Relaxed structures from a DFT study of these cases:
- a Ga dangling bond (backed by three N) with added F near the interface of Si3N4 on the polar faces of GaN
- a Ga dangling bond (backed by three N) near the interface of Si3N4 on the polar faces of GaN

They can include metastable forms and reference structures, such as a clean host or a free molecule. Learned potentials proposed many of the starting structures, and made any amorphous part.

A periodic cell (FGa75H21N146Si50, net moment 1 μB), relaxed in r2SCAN:
293
Lattice="11.4786 0 0 -0.4415 11.4701 0 -0.2932 -0.2245 23.9293" pbc="T T T"
N 10.161 1.239 0.438
N 0.023 6.635 0.543
N 9.195 4.397 0.66
N 6.131 4.985 0.736
N 1.683 0.439 0.833
N 6.984 1.982 0.781
N 3.836 2.721 0.832
N 0.757 3.566 0.834
N 5.255 8.103 0.836
N 2.162 8.867 0.827
N 10.533 9.642 0.783
N 4.301 11.098 0.78
N 8.293 7.364 0.892
N 3.027 5.781 0.977
N 7.419 10.456 0.977
Ga 8.73 2.5 1.257
Ga 9.232 10.986 1.326
Ga 0.39 1.672 1.367
Ga 5.695 3.183 1.42
Ga 10.938 4.873 1.427
Ga 7.866 5.56 1.432
Ga 4.821 6.294 1.367
Ga 1.702 7.095 1.411
Ga 10.106 7.854 1.359
Ga 0.828 10.197 1.396
Ga 6.522 0.299 1.464
Ga 3.369 0.896 1.462
Ga 2.549 4 1.5
Ga 7.005 8.662 1.499
Ga 3.916 9.351 1.498
N 0.351 1.744 3.339
N 8.793 2.488 3.268
N 10.976 4.83 3.34
N 7.921 5.495 3.309
N 4.706 6.298 3.277
N 10.092 7.851 3.309
N 9.227 10.95 3.296
N 6.515 0.223 3.405
N 3.461 0.955 3.406
N 5.64 3.261 3.367
N 2.554 3.998 3.411
N 1.666 7.095 3.354
N 7.005 8.705 3.377
N 3.889 9.378 3.407
N 0.804 10.128 3.362
Ga 1.672 0.453 4.001
Ga 10.087 1.237 4.003
Ga 7.003 2.009 3.98
Ga 3.903 2.732 4.047
Ga 0.786 3.505 4.017
Ga 9.211 4.255 3.973
Ga 6.102 5.04 4.029
Ga 2.993 5.807 3.999
Ga -0.088 6.606 4.032
Ga 8.302 7.339 4.025
Ga 2.114 8.878 4.038
Ga 10.517 9.645 3.986
Ga 7.451 10.454 3.994
Ga 5.236 8.099 4.061
Ga 4.334 11.165 4.069
F 6.53 6.805 4.774
N 6.999 1.966 5.945
N 9.207 4.274 5.929
N 3.02 5.808 5.947
N 10.526 9.662 5.943
N 1.671 0.464 5.969
N 10.083 1.227 5.964
N 3.875 2.734 5.989
N 0.801 3.515 5.964
N 6.076 4.922 6.027
N -0.054 6.585 5.971
N 8.423 7.371 6.015
N 5.142 8.169 6.046
N 2.101 8.888 5.979
N 7.444 10.41 5.952
N 4.32 11.18 6.01
Ga 6.55 0.192 6.607
Ga 3.423 0.97 6.638
Ga 0.365 1.736 6.636
Ga 8.748 2.497 6.593
Ga 5.65 3.19 6.639
Ga 2.571 4.029 6.613
Ga 10.965 4.796 6.597
Ga 7.862 5.559 6.559
Ga 4.798 6.305 6.6
Ga 1.717 7.091 6.605
Ga 10.134 7.894 6.637
Ga 6.99 8.612 6.574
Ga 0.79 10.164 6.635
Ga 9.2 10.91 6.615
Ga 3.85 9.407 6.652
N 8.75 2.497 8.548
N 7.873 5.564 8.508
N 1.716 7.092 8.546
N 6.989 8.626 8.529
N 6.538 0.188 8.572
N 3.431 0.97 8.594
N 0.381 1.731 8.609
N 5.652 3.214 8.586
N 2.57 4.022 8.57
N 10.985 4.794 8.55
N 4.783 6.289 8.556
N 10.12 7.912 8.585
N 3.869 9.372 8.589
N 0.807 10.156 8.608
N 9.206 10.91 8.578
Ga 9.196 4.303 9.134
Ga 8.332 7.354 9.119
Ga 5.224 8.088 9.14
Ga 10.076 1.228 9.203
Ga 6.989 1.968 9.207
Ga 3.883 2.749 9.241
Ga 0.825 3.518 9.25
Ga 6.122 5.011 9.156
Ga 3.013 5.804 9.208
Ga -0.053 6.601 9.155
Ga 2.119 8.863 9.243
Ga 7.436 10.391 9.194
Ga 4.308 11.15 9.197
Ga 1.698 0.446 9.302
Ga 10.539 9.687 9.302
N 8.343 7.374 11.041
N 10.06 1.242 11.145
N 9.195 4.337 11.061
N 6.139 4.982 11.114
N -0.059 6.631 11.073
N 5.242 8.047 11.083
N 4.271 11.098 11.133
N 6.993 1.955 11.175
N 3.888 2.756 11.194
N 0.824 3.527 11.249
N 3.003 5.801 11.155
N 2.138 8.832 11.198
N 7.427 10.391 11.165
N 1.715 0.43 11.29
N 10.551 9.745 11.335
Ga 6.476 0.149 11.726
Ga 8.771 2.563 11.708
Ga 10.956 4.865 11.662
Ga 7.868 5.621 11.719
Ga 4.797 6.25 11.707
Ga 10.089 7.896 11.736
Ga 6.996 8.583 11.706
Ga 5.667 3.218 11.78
Ga 1.675 7.048 11.828
Ga 3.928 9.281 11.756
Ga 3.489 0.966 11.883
Ga 0.344 1.714 11.865
Ga 2.598 4.054 11.934
Ga 9.122 10.999 11.876
Ga 0.923 10.103 12.024
H 0.195 1.527 13.403
H 3.8 1.127 13.47
N 6.1 -0.026 13.556
N 8.946 2.946 13.562
N 10.793 5.195 13.596
N 8.081 5.77 13.639
N 5.011 6.096 13.606
N 9.999 7.815 13.637
N 6.985 8.276 13.599
N 2.951 4.267 13.808
N 1.405 7.118 13.752
N 4.06 8.673 13.752
N 9.024 -0.012 13.942
N 5.579 3.128 13.87
H -0.014 4.53 14.011
N 1.571 9.808 13.97
H 6.551 3.373 14.094
Si 9.149 4.568 14.09
H 4.266 9.612 14.13
Si 8.402 7.412 14.152
Si 5.497 7.602 14.198
Si -0.216 6.831 14.27
Si 4.559 4.641 14.358
H 0.443 2.655 14.457
Si 2.387 8.328 14.488
H 9.323 10.959 14.486
Si 5.582 1.313 14.568
Si 6.958 11.164 14.624
Si 8.829 1.707 14.718
N 0.551 3.389 15.163
N 7.247 1.363 15.28
Si 2.176 3.894 15.273
Si 0.896 10.59 15.259
N 1.52 0.797 15.509
N 10.671 10.634 15.684
N 9.204 4.323 15.759
N 4.652 0.441 15.91
N 10.091 1.827 15.92
N 3.368 2.725 15.855
N 5.696 7.636 15.911
N 8.473 7.848 15.862
N 6.592 10.161 15.933
N -0.381 6.781 16.022
N 4.714 4.82 16.091
Si 10.612 3.451 16.181
N 2.806 8.032 16.179
Si -0.104 0.797 16.284
Si 3.02 1.163 16.284
H 9.049 5.115 16.368
N 1.958 5.243 16.404
Si 7.041 8.575 16.443
Si 9.811 7.576 16.901
Si 4.379 7.916 16.905
N 1.294 10.023 16.904
Si 5.273 10.851 16.92
Si 4.542 3.328 16.982
H 6.422 2.043 17.057
Si 3.454 5.381 17.204
Si 0.507 5.743 17.156
Si -0.36 10.189 17.304
N 4.254 9.564 17.539
N 11.078 4.199 17.622
Si 2.516 9.158 17.605
N 5.701 2.346 17.719
H 6.821 6.03 17.837
N 2.591 1.339 17.932
N 10.311 8.904 17.946
N -0.142 0.306 18.009
N 9.407 6.424 18.094
N 4.069 6.685 18.106
N 6.863 0.107 18.174
N 3.503 3.99 18.203
N 7.093 8.752 18.157
H 2.041 0.6 18.343
H 8.761 2.128 18.638
N 0.617 6.734 18.596
Si 7.936 5.979 18.795
Si 2.672 2.72 18.935
Si 7.379 10.346 18.881
Si 5.923 1.26 19.147
N 9.649 2.193 19.132
Si 10.074 3.873 19.06
N 8.366 4.413 19.336
N 2.115 8.84 19.343
Si 10.367 0.671 19.423
Si 10.577 6.5 19.376
N 8.985 10.657 19.509
Si 10.119 9.284 19.648
Si 6.509 8.113 19.721
Si 4.287 6.267 19.824
Si 1.615 7.259 19.946
N 4.982 -0.076 19.951
N 1.301 3.019 19.969
N 3.81 2.291 20.124
N 10.942 4.966 20.09
N 5.438 4.891 20.166
N 7.507 6.848 20.249
N 2.576 5.851 20.285
N 9.914 7.758 20.322
N 4.902 7.91 20.278
N 6.644 9.743 20.318
N 6.4 2.461 20.367
Si 7.123 4.02 20.428
N 2.148 0.308 20.514
Si 1.14 4.647 20.618
N -0.021 9.877 20.605
Si 1.724 10.054 20.588
Si 4.897 3.359 20.747
Si 3.782 0.731 20.794
Si 4.788 9.728 20.804
N 10.996 0.922 21.138
Si 1.134 1.587 21.054
H -0.381 10.69 21.121
Si 8.703 7.362 21.466
H 0.178 8.23 21.53
N 0.717 7.364 21.573
N 3.144 9.867 21.682
Si 7.27 10.082 21.914
N 8.37 0.278 22.141
N 7.376 4.286 22.163
N 0.803 4.833 22.343
N 8.218 8.738 22.314
N 4.51 3.64 22.407
N 9.557 6.015 22.357
N 5.536 10.139 22.404
H 7.569 0.819 22.49
N 4.088 0.934 22.471
Si 9.812 1.249 22.499
N 1.68 2.295 22.537
N 10.141 3.028 22.504
H 5.509 6.112 22.543
Si -0.162 6.237 22.649
Si 8.983 4.384 22.825
Si 5.803 4.712 22.918
Si 3.432 2.396 23.039
Si 0.383 3.343 23.04
Si 4.059 10.822 22.961
H 4.994 7.964 23.747
H 1.917 8.64 23.734
H 10.166 9.402 23.691
H 7.965 7.294 23.81
H 6.954 10.226 23.915

A periodic cell (FGa75H21N146Si50, charge +1), relaxed in HSE06:
293
Lattice="11.4786 0 0 -0.4415 11.4701 0 -0.2932 -0.2245 23.9293" pbc="T T T"
H 7.258 10.332 0.02
N 10.16 1.237 0.441
N -0.003 6.638 0.474
N 9.192 4.407 0.667
N 6.163 4.973 0.709
N 2.184 8.927 0.741
N 7.001 1.975 0.811
N 3.861 2.703 0.791
N 0.739 3.565 0.795
N 5.285 8.137 0.82
N 10.543 9.649 0.788
N 4.313 11.104 0.769
N 1.688 0.457 0.858
N 8.302 7.368 0.92
N 7.425 10.422 1.009
N 3.058 5.795 1.111
Ga 8.745 2.506 1.25
Ga 1.706 7.137 1.198
Ga 4.878 6.313 1.266
Ga 10.124 7.859 1.346
Ga 9.235 10.986 1.322
Ga 6.534 0.284 1.449
Ga 3.385 0.902 1.448
Ga 0.389 1.684 1.361
Ga 5.7 3.182 1.395
Ga 2.547 3.973 1.364
Ga 10.952 4.889 1.397
Ga 7.867 5.567 1.445
Ga 0.84 10.21 1.389
Ga 3.922 9.359 1.481
Ga 7.012 8.639 1.558
Ga 3.043 5.835 3.151
N 1.624 7.181 3.166
N 0.355 1.763 3.339
N 8.801 2.521 3.269
N 2.566 3.967 3.317
N 10.983 4.854 3.324
N 4.901 6.354 3.256
N 10.102 7.861 3.311
N 9.223 10.954 3.301
N 6.533 0.209 3.403
N 3.484 0.96 3.401
N 5.654 3.28 3.358
N 7.888 5.557 3.369
N 3.906 9.364 3.402
N 0.818 10.145 3.363
N 7.004 8.63 3.461
Ga 1.686 0.471 3.981
Ga 10.093 1.252 3.994
Ga 7.014 2.013 3.954
Ga 3.902 2.754 4.016
Ga 0.818 3.534 3.987
Ga 9.225 4.282 3.977
Ga 6.104 5.051 3.998
Ga -0.027 6.628 3.992
Ga 8.352 7.346 4.011
Ga 5.23 8.083 4.043
Ga 2.112 8.858 4.005
Ga 10.533 9.662 3.976
Ga 7.459 10.443 4.008
Ga 4.346 11.163 4.054
F 2.78 6.161 5.071
N 7.006 2.004 5.929
N 9.232 4.288 5.931
N 10.531 9.659 5.939
N 1.692 0.474 5.96
N 10.093 1.236 5.957
N 3.902 2.754 5.975
N 0.824 3.529 5.952
N 6.116 5.05 5.952
N -0.04 6.603 5.963
N 8.342 7.353 5.956
N 5.223 8.09 5.987
N 2.124 8.869 5.975
N 7.455 10.427 5.96
N 4.345 11.156 5.999
N 3.032 5.816 6.471
Ga 6.561 0.221 6.602
Ga 3.454 0.962 6.625
Ga 0.374 1.739 6.626
Ga 8.765 2.506 6.588
Ga 5.676 3.257 6.6
Ga 10.992 4.807 6.602
Ga 7.901 5.558 6.566
Ga 10.094 7.891 6.605
Ga 7.009 8.643 6.58
Ga 3.892 9.371 6.625
Ga 0.807 10.175 6.625
Ga 9.217 10.923 6.616
Ga 2.556 3.919 6.705
Ga 4.91 6.337 6.72
Ga 1.607 7.201 6.784
N 8.76 2.508 8.539
N 7.881 5.572 8.504
N 6.992 8.638 8.524
N 6.549 0.204 8.562
N 3.45 0.977 8.581
N 0.389 1.745 8.599
N 5.667 3.25 8.551
N 2.578 4.015 8.631
N 10.999 4.806 8.555
N 4.812 6.302 8.633
N 10.104 7.914 8.557
N 3.889 9.362 8.564
N 0.817 10.165 8.599
N 9.216 10.919 8.574
N 1.688 7.129 8.672
Ga 9.209 4.308 9.139
Ga 8.328 7.365 9.134
Ga 10.085 1.237 9.201
Ga 6.996 1.987 9.196
Ga 6.148 5.012 9.205
Ga -0.089 6.609 9.204
Ga 5.239 8.111 9.191
Ga 7.446 10.408 9.197
Ga 4.322 11.15 9.188
Ga 1.706 0.459 9.293
Ga 3.913 2.747 9.258
Ga 0.82 3.52 9.284
Ga 3.012 5.815 9.259
Ga 2.135 8.905 9.289
Ga 10.545 9.691 9.298
N 8.341 7.383 11.047
N 10.063 1.25 11.139
N 9.201 4.346 11.062
N 6.15 4.982 11.142
N -0.073 6.637 11.106
N 5.246 8.06 11.114
N 4.282 11.098 11.122
N 6.996 1.967 11.16
N 3.905 2.759 11.2
N 3.007 5.81 11.186
N 2.151 8.851 11.225
N 7.431 10.4 11.164
N 1.718 0.435 11.27
N 0.825 3.533 11.267
N 10.554 9.75 11.328
Ga 6.48 0.164 11.724
Ga 8.775 2.57 11.708
Ga 10.955 4.867 11.689
Ga 7.879 5.628 11.738
Ga 4.805 6.255 11.732
Ga 7.003 8.595 11.728
Ga 5.675 3.215 11.807
Ga 1.671 7.062 11.844
Ga 10.083 7.909 11.758
Ga 3.937 9.297 11.793
Ga 3.491 0.963 11.88
Ga 0.349 1.712 11.864
Ga 2.607 4.054 11.948
Ga 9.127 11.01 11.876
Ga 0.926 10.117 12.036
H 0.2 1.5 13.403
H 3.737 1.103 13.462
N 6.111 0.008 13.555
N 8.945 2.949 13.56
N 10.794 5.195 13.612
N 8.088 5.772 13.648
N 5.021 6.09 13.622
N 9.993 7.817 13.648
N 6.984 8.273 13.611
N 2.954 4.273 13.816
N 1.396 7.128 13.759
N 4.059 8.675 13.768
N 9.029 -0.005 13.941
N 5.582 3.122 13.889
H -0.018 4.532 14.036
N 1.567 9.811 13.973
H 6.55 3.375 14.114
Si 9.153 4.568 14.098
Si 8.401 7.411 14.167
Si 5.497 7.599 14.21
H 4.265 9.602 14.167
Si -0.223 6.833 14.279
Si 4.556 4.638 14.375
H 0.457 2.646 14.471
Si 2.38 8.333 14.498
H 9.325 10.97 14.491
Si 5.612 1.328 14.595
Si 6.964 11.173 14.626
Si 8.842 1.712 14.721
N 0.557 3.39 15.162
N 7.265 1.365 15.295
Si 2.179 3.9 15.281
Si 0.897 10.592 15.265
N 1.523 0.798 15.513
N 10.675 10.639 15.685
N 9.204 4.312 15.761
N 4.661 0.454 15.905
N 10.106 1.829 15.914
N 3.37 2.732 15.853
N 5.695 7.635 15.918
N 8.468 7.849 15.869
N 6.588 10.163 15.926
N -0.391 6.779 16.023
N 4.706 4.821 16.102
Si 10.618 3.45 16.178
N 2.803 8.033 16.184
Si -0.095 0.796 16.287
Si 3.025 1.168 16.28
H 9.051 5.099 16.376
N 1.95 5.244 16.41
Si 7.037 8.579 16.442
Si 9.807 7.575 16.904
Si 4.377 7.92 16.908
N 1.291 10.023 16.903
Si 5.274 10.854 16.917
Si 4.534 3.328 16.988
H 6.414 2.038 17.06
Si 3.445 5.383 17.209
Si 0.493 5.741 17.156
Si -0.362 10.189 17.304
N 4.248 9.569 17.527
N 11.074 4.204 17.617
Si 2.514 9.158 17.601
N 5.687 2.336 17.716
H 6.812 6.039 17.829
N 2.591 1.341 17.924
N 10.307 8.904 17.944
N -0.141 0.305 18.009
N 9.403 6.422 18.092
N 4.063 6.688 18.105
N 6.853 0.106 18.169
N 3.5 3.992 18.209
N 7.085 8.759 18.153
H 2.038 0.603 18.329
N 0.604 6.736 18.588
H 8.755 2.131 18.653
Si 7.929 5.98 18.786
Si 2.67 2.715 18.931
Si 7.372 10.348 18.877
Si 10.067 3.879 19.048
Si 5.91 1.255 19.14
N 9.652 2.198 19.124
N 8.359 4.413 19.323
N 2.114 8.835 19.333
Si 10.365 0.673 19.418
Si 10.567 6.506 19.375
N 8.979 10.662 19.502
Si 10.109 9.287 19.64
Si 6.501 8.113 19.71
Si 4.28 6.266 19.817
N 4.981 -0.088 19.941
Si 1.607 7.253 19.926
N 1.297 3.017 19.957
N 3.805 2.279 20.119
N 10.934 4.969 20.077
N 5.435 4.89 20.167
N 7.49 6.843 20.238
N 6.394 2.461 20.349
N 2.568 5.849 20.269
N 9.89 7.764 20.318
N 4.896 7.913 20.269
N 6.64 9.74 20.314
Si 7.115 4.021 20.409
N 2.141 0.302 20.495
Si 1.134 4.647 20.595
N -0.024 9.873 20.595
Si 1.719 10.048 20.572
Si 4.895 3.35 20.73
Si 3.775 0.713 20.778
Si 4.783 9.724 20.793
Si 1.134 1.585 21.037
N 10.994 0.92 21.136
H -0.38 10.688 21.108
N 0.691 7.348 21.532
Si 8.677 7.356 21.454
H 0.156 8.215 21.486
N 3.14 9.871 21.669
Si 7.263 10.071 21.91
N 7.371 4.271 22.146
N 8.373 0.258 22.154
N 0.78 4.823 22.312
N 9.525 6.001 22.328
N 8.188 8.716 22.325
N 4.516 3.628 22.39
N 5.532 10.128 22.398
H 7.571 0.803 22.484
N 4.086 0.922 22.45
Si 9.807 1.24 22.492
N 1.678 2.293 22.521
N 10.116 3.018 22.502
H 5.496 6.101 22.539
Si -0.199 6.218 22.587
Si 8.967 4.378 22.815
Si 5.809 4.697 22.886
Si 4.06 10.82 22.943
Si 3.439 2.385 23
Si 0.363 3.336 23.001
H 5.062 8.059 23.742
H 1.971 8.796 23.657
H 10.182 9.409 23.699
H 7.96 7.315 23.84

A periodic cell (FGa75H21N146Si50, net moment 1 μB), relaxed in HSE06:
293
Lattice="11.4786 0 0 -0.4415 11.4701 0 -0.2932 -0.2245 23.9293" pbc="T T T"
H 7.266 10.312 0.025
N 10.163 1.236 0.447
N -0.014 6.635 0.468
N 9.188 4.404 0.667
N 6.167 4.959 0.7
N 2.177 8.921 0.748
N 6.999 1.967 0.807
N 3.847 2.718 0.813
N 0.757 3.572 0.815
N 5.281 8.136 0.807
N 10.543 9.648 0.794
N 4.309 11.104 0.772
N 1.687 0.453 0.857
N 8.293 7.365 0.922
N 7.425 10.413 1.014
N 3.055 5.815 1.147
Ga 1.696 7.127 1.219
Ga 8.741 2.503 1.258
Ga 4.871 6.305 1.264
Ga 9.235 10.98 1.334
Ga 0.397 1.686 1.371
Ga 5.701 3.177 1.404
Ga 2.562 4.02 1.433
Ga 10.949 4.885 1.403
Ga 10.116 7.858 1.352
Ga 0.842 10.204 1.407
Ga 6.535 0.277 1.456
Ga 3.379 0.905 1.46
Ga 7.86 5.564 1.452
Ga 3.918 9.35 1.486
Ga 6.996 8.629 1.575
N 1.547 7.18 3.149
N 4.98 6.333 3.192
N 0.361 1.766 3.345
N 8.799 2.511 3.273
N 10.972 4.838 3.325
Ga 3.053 5.916 3.311
N 10.076 7.865 3.311
N 9.222 10.953 3.307
N 6.532 0.203 3.406
N 3.479 0.967 3.408
N 5.658 3.265 3.362
N 2.578 4.025 3.401
N 7.904 5.547 3.372
N 3.903 9.364 3.399
N 0.817 10.144 3.373
N 6.993 8.63 3.472
Ga 1.685 0.464 3.996
Ga 10.096 1.249 3.999
Ga 7.012 2.001 3.963
Ga 3.906 2.758 4.037
Ga 0.815 3.538 4.007
Ga 9.223 4.272 3.984
Ga 6.116 5.042 3.992
Ga -0.064 6.621 3.986
Ga 8.336 7.346 4.019
Ga 2.115 8.828 4.03
Ga 10.534 9.657 3.982
Ga 7.455 10.433 4.017
Ga 5.205 8.05 4.069
Ga 4.34 11.153 4.053
F 3.301 7.016 4.854
N 7.004 1.999 5.936
N 9.223 4.284 5.938
N 6.104 5.048 5.948
N -0.042 6.591 5.947
N 10.524 9.658 5.945
N 1.683 0.474 5.972
N 10.086 1.23 5.962
N 3.907 2.722 5.986
N 0.798 3.503 5.962
N 8.352 7.349 5.963
N 5.271 8.105 6.023
N 2.098 8.912 6.003
N 7.458 10.428 5.968
N 4.346 11.149 6
Ga 6.558 0.214 6.603
Ga 3.453 0.943 6.629
Ga 0.364 1.729 6.634
Ga 8.761 2.503 6.591
Ga 5.67 3.258 6.599
Ga 10.99 4.804 6.599
Ga 7.885 5.56 6.563
N 3.006 5.718 6.551
Ga 10.112 7.882 6.601
Ga 7.023 8.641 6.595
Ga 3.894 9.358 6.617
Ga 0.798 10.174 6.641
Ga 9.213 10.918 6.618
Ga 2.548 3.896 6.681
Ga 4.833 6.325 6.68
Ga 1.692 7.13 6.667
N 8.76 2.503 8.545
N 7.885 5.567 8.505
N 7.007 8.638 8.542
N 6.549 0.199 8.568
N 3.45 0.963 8.588
N 0.383 1.733 8.609
N 5.668 3.245 8.554
N 2.57 3.98 8.637
N 10.998 4.799 8.555
N 4.827 6.302 8.63
N 1.696 7.119 8.613
N 10.109 7.908 8.556
N 3.894 9.356 8.566
N 0.811 10.165 8.615
N 9.215 10.915 8.58
Ga 9.209 4.306 9.134
Ga 8.336 7.358 9.131
Ga 10.083 1.231 9.204
Ga 6.994 1.983 9.193
Ga 6.146 5.014 9.192
Ga 3.016 5.804 9.203
Ga -0.065 6.609 9.173
Ga 5.247 8.101 9.176
Ga 7.447 10.406 9.2
Ga 4.322 11.138 9.186
Ga 1.706 0.453 9.299
Ga 3.912 2.735 9.252
Ga 0.817 3.511 9.28
Ga 2.133 8.882 9.254
Ga 10.544 9.684 9.294
N 8.345 7.377 11.049
N 10.063 1.245 11.145
N 9.201 4.341 11.061
N 6.151 4.978 11.138
N -0.068 6.634 11.088
N 5.249 8.056 11.11
N 4.282 11.093 11.125
N 6.996 1.962 11.163
N 3.906 2.752 11.201
N 3.006 5.803 11.159
N 2.149 8.843 11.208
N 7.433 10.397 11.17
N 1.721 0.434 11.284
N 0.821 3.527 11.269
N 10.553 9.745 11.331
Ga 6.48 0.158 11.722
Ga 8.774 2.566 11.706
Ga 10.957 4.868 11.675
Ga 7.877 5.623 11.732
Ga 4.799 6.25 11.712
Ga 10.088 7.901 11.749
Ga 7.003 8.589 11.721
Ga 5.676 3.214 11.798
Ga 1.676 7.054 11.824
Ga 3.934 9.287 11.774
Ga 3.496 0.96 11.879
Ga 0.349 1.71 11.868
Ga 2.607 4.055 11.93
Ga 9.129 11.004 11.873
Ga 0.927 10.109 12.022
H 0.193 1.501 13.408
H 3.775 1.112 13.468
N 6.108 0.001 13.555
N 8.943 2.947 13.56
N 10.792 5.194 13.605
N 8.085 5.769 13.646
N 5.015 6.088 13.611
N 9.992 7.814 13.644
N 6.983 8.27 13.609
N 1.396 7.125 13.75
N 2.95 4.27 13.808
N 4.056 8.67 13.761
N 9.024 -0.005 13.947
N 5.578 3.122 13.886
H -0.018 4.531 14.024
N 1.566 9.807 13.972
H 6.545 3.373 14.115
Si 9.153 4.567 14.092
Si 8.399 7.408 14.161
Si 5.493 7.595 14.2
H 4.263 9.6 14.152
Si -0.223 6.831 14.271
Si 4.551 4.637 14.365
H 0.451 2.646 14.464
Si 2.379 8.329 14.49
H 9.32 10.97 14.495
Si 5.597 1.324 14.582
Si 6.958 11.174 14.626
Si 8.835 1.71 14.72
N 0.555 3.387 15.16
N 7.255 1.366 15.291
Si 2.176 3.9 15.274
Si 0.895 10.588 15.263
N 1.519 0.794 15.512
N 10.672 10.637 15.686
N 3.364 2.729 15.849
N 9.205 4.313 15.757
N 4.654 0.45 15.905
N 10.101 1.827 15.915
N 5.691 7.634 15.912
N 8.466 7.848 15.866
N 6.584 10.163 15.927
N -0.392 6.779 16.019
N 4.699 4.82 16.096
Si 10.617 3.449 16.174
N 2.8 8.03 16.18
Si -0.099 0.795 16.285
Si 3.021 1.166 16.279
H 9.053 5.102 16.37
N 1.946 5.243 16.405
Si 7.033 8.578 16.438
Si 9.805 7.575 16.901
Si 4.374 7.918 16.903
N 1.288 10.021 16.902
Si 5.269 10.853 16.915
Si 4.528 3.328 16.982
H 6.405 2.035 17.054
Si 3.441 5.382 17.205
Si 0.49 5.741 17.153
Si -0.363 10.189 17.304
N 4.245 9.566 17.525
N 11.072 4.203 17.613
Si 2.511 9.154 17.599
N 5.681 2.336 17.71
H 6.813 6.04 17.823
N 2.585 1.342 17.922
N 10.303 8.904 17.942
N -0.145 0.304 18.008
N 9.402 6.422 18.089
N 4.06 6.687 18.102
N 6.845 0.106 18.169
N 3.495 3.991 18.204
N 7.081 8.759 18.151
H 2.035 0.603 18.331
N 0.602 6.736 18.585
H 8.749 2.131 18.664
Si 7.927 5.981 18.783
Si 2.669 2.714 18.931
Si 7.366 10.35 18.876
Si 10.064 3.88 19.045
Si 5.898 1.258 19.138
N 9.652 2.198 19.123
N 8.356 4.412 19.316
N 2.11 8.835 19.332
Si 10.364 0.674 19.422
Si 10.566 6.506 19.374
N 8.974 10.663 19.5
Si 10.104 9.288 19.639
Si 6.497 8.115 19.71
Si 4.277 6.265 19.816
N 4.974 -0.086 19.942
Si 1.603 7.253 19.926
N 1.299 3.018 19.961
N 3.811 2.275 20.11
N 10.933 4.968 20.073
N 5.431 4.887 20.161
N 7.487 6.843 20.233
N 6.392 2.46 20.344
N 2.566 5.849 20.267
N 9.885 7.764 20.315
N 4.892 7.913 20.268
N 6.636 9.743 20.313
Si 7.114 4.019 20.407
N 2.137 0.306 20.499
Si 1.13 4.647 20.601
N -0.028 9.876 20.589
Si 1.717 10.051 20.572
Si 4.894 3.349 20.732
Si 3.771 0.715 20.787
Si 4.779 9.729 20.795
Si 1.131 1.588 21.046
N 10.992 0.921 21.138
H -0.384 10.69 21.104
N 0.685 7.346 21.526
Si 8.674 7.354 21.454
H 0.15 8.213 21.481
N 3.138 9.877 21.667
Si 7.259 10.076 21.912
N 7.375 4.263 22.139
N 8.374 0.26 22.16
N 0.777 4.824 22.314
N 9.521 5.998 22.32
N 8.183 8.717 22.316
N 4.513 3.626 22.389
N 5.528 10.137 22.395
H 7.577 0.797 22.517
N 4.079 0.929 22.459
Si 9.811 1.241 22.508
N 1.678 2.296 22.526
N 10.126 3.018 22.512
H 5.508 6.09 22.529
Si -0.203 6.218 22.594
Si 8.968 4.375 22.819
Si 5.814 4.688 22.889
Si 3.432 2.392 23.022
Si 0.374 3.342 23.023
Si 4.056 10.825 22.953
H 5.061 8.069 23.732
H 1.96 8.786 23.664
H 10.189 9.412 23.705
H 7.944 7.308 23.843
